Ti substituting for Si at the coincidence interface of C54 TiSi2(001) with Ru(0001), one antisite atom per 0.79 nm², matched at 1:3 surface cells, rotated by 29.9°, Ru strained by 2% and 1.4%, with a the shortest axis and c the longest by DFT (PBEsol) (remark: the same calculation in r2SCAN missed its lab check; an idealized interface, with no sites tried inside the Ru; the conductor would break within itself first) => Rice–Wang ΔW$_{sep}$ per antisite atom, antisite on the Ru fracture surface, negative means embrittling -0.04 eV